| Crystal | System | Functional | Remark | Result |
|---|---|---|---|---|
| Si–O bond cleavage in the low-k organosilicate cluster model Si(CH₃)₂(OH)–OSi(OH)₃ by two HF molecules in aqueous solution | associative mechanism, 3 additional explicit waters, preformed etchant complex at 1 mol/L | ωB97M-V/C-PCM//B3LYP-D4 | this method missed its lab check; the change with temperature is unreliable | log10 of the Eyring rate constant per bond (s⁻¹) at 80 °C and 1 M preassociated etchant 0.9 |
| the aqueous cleavage of the Ge-H bond of GeH(GeH3)2-H (a cluster model of germanium) by NH2O⁻ | 3 further explicit waters, etchant at 1 mol/L, associative path | LC-ωPBE-D3(BJ)/SMD//B3LYP-D4 | this method missed its lab check; the change with temperature is unreliable; ωB97M-V's barriers for Ge and SiGe are far above those from measured etch rates | log10 of the per-bond transition state theory rate in s⁻¹ at 80 °C in 1 M etchant -7.1 |
| the aqueous oxidation of the Si-Si bond of SiH3-SiH3 (a cluster model of silicon) by H2O2 | no further explicit waters, etchant at 1 mol/L, one-step oxidation | PBE0-D3(BJ)/SMD//B3LYP-D4 | this method missed its lab check; the change with temperature is unreliable; another saddle is lower in this method | log10 of the per-bond transition state theory rate in s⁻¹ at 80 °C in 1 M etchant -12.3 |
| aqueous-phase Ge-H oxidation of GeH₃-H by H₂O₂ with HCl | concerted oxidation pathway, 3 extra explicit waters, 1 mol L⁻¹ pre-associated etchant | PBE0-D3(BJ)/SMD//B3LYP-D4 | this method missed its lab check; the change with temperature is unreliable; B3LYP-D4 and ωB97M-V disagree, so the saddle may be misplaced; ωB97M-V's barriers for Ge and SiGe are far above those from measured etch rates | log10 of the Eyring rate constant per bond (s⁻¹) at 80 °C and 1 M preassociated etchant -4.4 |
| H₃PO₄-induced splitting of the Si–N bond in a water-solvated silicon nitride cluster (Si(OH)₃-NHSiH₃) | no additional explicit waters, 1 M etchant, associative pathway | LC-ωPBE-D3(BJ)/SMD//B3LYP-D4 | this method missed its lab check; the change with temperature is unreliable; ωB97M-V's Si-N barriers are far below those from measured etch rates | log10 of the per-bond transition state theory rate in s⁻¹ at 80 °C in 1 M etchant 7.1; log10 of the per-bond transition state theory rate in s⁻¹ at 160 °C in 1 M etchant 6.5 |
| aqueous-phase reaction of H₃PO₄ with the cyclic silicon nitride cluster SiF₂NH(SiH₂NH)₃ that breaks the Si–N bond of SiF₂-NH | 3 additional explicit water molecules, 1 M etchant, associative mechanism | ωB97M-V/C-PCM//B3LYP-D4 | this method missed its lab check; the change with temperature is unreliable; ωB97M-V's Si-N barriers are far below those from measured etch rates | log10 of the per-bond transition state theory rate in s⁻¹ at 80 °C in 1 M etchant 3.5; log10 of the per-bond transition state theory rate in s⁻¹ at 160 °C in 1 M etchant 3.2 |
| breaking of the Si-N bond by HF₂⁻(aq) in SiN_x modeled as the cluster Si(OH)₃-NH₂ | no additional explicit waters, 1 M etchant, associative pathway | r2SCAN-D4/SMD//B3LYP-D4 | this method missed its lab check; the change with temperature is unreliable; with so few waters the barrier may be far off; ωB97M-V's Si-N barriers are far below those from measured etch rates | log10 of the per-bond transition state theory rate in s⁻¹ at 80 °C in 1 M etchant 4.3 |
| breaking of the Si-O bond in Si(OH)₃-OB(OH)₃⁻ (a model cluster for borosilicate glass) by H₂PO₄⁻ in aqueous solution | 3 additional explicit water molecules, 1 M etchant, associative mechanism | PBE0-D3(BJ)/SMD//B3LYP-D4 | this method missed its lab check; the change with temperature is unreliable; continuum solvation is poor at so high a charge | log10 of the per-bond transition state theory rate in s⁻¹ at 80 °C in 1 M etchant 4.6; log10 of the per-bond transition state theory rate in s⁻¹ at 160 °C in 1 M etchant 4.1 |